| Formula | Space group | System | Method | Remark | Result |
|---|---|---|---|---|---|
| Cd2STe | Pmn2_1, No. 31 | neutral Cu_i center, 32-atom cell, from the pure elements | hybrid DFT (HSE06) | doubtful: it includes the strain energy of another functional's geometry | formation enthalpy 1.9 eV |
| Ga4S2SeTe | Pm, No. 6 | free-standing 2D crystal, 2 layers | mTASK | doubtful | ionization potential (IP) 5.1 eV |
| intermetallic Mg2NbRh4In | P4/mmm, No. 123 | Ga_In center, 1 in 4 | DFT-PBEsol | - | mean density of states in a window of roughly ±0.4 eV centred on E_F 0.335 states/eV per atom |
| CoFeGe2Sc4Si2 | Cm, No. 8 | - | HSE12s | - | atomic volume 16 Å3/atom |
| β-strontium cyanamide (11-20) surface | R-3m, No. 166 | 3.9 Å film | DFT (r2SCAN) | - | computed band gap 3.5 eV |
| indium monotelluride-II | - | Au_In center, 1 in 16 | DFT (r2SCAN) | - | mean density of states in a window of roughly ±0.4 eV centred on E_F 0.391 states/eV per atom |
| cubic calcium fluoride | - | Ta_Ca center, 1 in 8 | DFT-PBEsol | - | total spin magnetic moment of the cell 1.074 μB; highest spin magnetic moment among all atomic sites 0.645 μB |
| ilmenite-type zinc metatitanate | R-3, No. 148 | Ir_Ti center, 25% Ir | DFT (r2SCAN) | - | total spin magnetic moment of the cell 1 μB; highest spin magnetic moment among all atomic sites 0.502 μB |
| intermetallic Sc2Mn3Al | R-3m, No. 166 | - | r²SCAN+SOC | - | mean density of states in a window of roughly ±0.4 eV centred on E_F 0.847 states/eV per atom |
| intermetallic Ni2AgCuAl4 | Pmm2, No. 25 | - | EAM (force field) | - | atomic volume 15 Å3/atom |
| Cl6CsI (11-20) surface | R-3m, No. 166 | 5.0 Å film | r²SCAN+SOC | doubtful: it includes the strain energy of another functional's geometry | surface formation energy 0.0 J m-2 |
| MgZnSe2 (magnesium zinc selenide) | Pm, No. 6 | - | DFT-PBEsol | - | atomic volume 24 Å3/atom |
| AgP2F12 | P-1 | - | r²SCAN+D3(BJ) | doubtful: the average over energy may be far from the value at the Fermi level itself, and can even change the other way | mean density of states in a window of roughly ±0.4 eV centred on E_F 0.197 states/eV per atom |
| intermetallic Mn2Au3Al (110) surface | P4mm, No. 99 | 4.8 Å film | hybrid DFT (HSE06) | doubtful | vacuum work function 4.6 eV |
| intermetallic MnFe3Co | - | (010)-cut slab, about 8 Å thick (on the ordered crystal's own axes), with Ni for the outermost Mn | HISS | doubtful | vacuum work function 4.7 eV |
| AuC2Hf4S | P-6m2, No. 187 | - | hybrid DFT (HSE06) | - | mean density of states in a window of roughly ±0.4 eV centred on E_F 0.373 states/eV per atom |